In2O3, migration of the C_O–V_O pair, bixbyite, q = 0 by RPA+ on HSE06's orbitals (remark: r2SCAN's barrier changed by -0.36 eV from the smaller supercell to the larger, so it may not be converged in the cell's size; this method missed its lab check) => migration barrier at least along [1 1 1] 2.01 eV
B3 AlSb, (100) surface, outermost layer a half layer of Al, subsurface Sb by r²SCAN+rVV10 => surface energy per unit area 0.99 J/m^2